the reaction H2* → 2 H* on Ru(0001) precovered with 7.9 H per nm² (1.02 nm² cell) was studied in harmonic transition-state theory on RPBE//rev-vdW-DF2, where its log10 k_f(200 °C) in s⁻¹ equals 12.5, its log10 k_f(300 °C) in s⁻¹ equals 12.7, its log10 k_f(400 °C) in s⁻¹ equals 12.8, its log10 of the site-normalized backward rate constant in s⁻¹ at unit coverages, 300 °C equals 7.3 and its log10(reaction probability per collision from the gas) at 300 °C, site blocking by the layer ignored equals -0.2.